Calculated properties

* pristine In0.5Ga0.5As(110), P atom (bonded to 3 H, and to Ga of the surface) of intact adsorbed PH3, surface coverage 0.69 nm⁻²: r2SCAN+rVV10 (remark: the alloy is an ordered stand-in) bond length P-H 1.41 Å, bond length P-Ga (to the surface) 2.49 Å, height above the adsorbate-free surface's top heavy atom 1.5 Å
* pristine InP(110), surface P atom (bonded to H and 3 In; 0.4 Å below the adsorbate-free surface's top heavy atom) beside the adsorbed product of the step H2 → H* + H* (H2 dissociates at a bond to H), surface coverage 0.68 nm⁻²: r2SCAN+rVV10 (remark: the product may have lower forms) bond length P-H 1.42 Å, shortest bond length P-In 2.54 Å, longest bond length P-In 2.66 Å